LDA predicts that the BaCuBiSe<sub>3</sub> (010) surface (P2<sub>1</sub>/m, No. 11) (10.4 Å thick film) (remark: doubtful: it includes the strain energy of another functional's geometry) has a surface energy σ of 0.61 J/m². SevenNet-l3i5 (machine-learned potential) predicts that the Ca<sub>2</sub>Ni<sub>2</sub>Ge (010) surface (C2/c, No. 15) (11.0 Å thick film) has a surface energy σ of 0.80 J/m².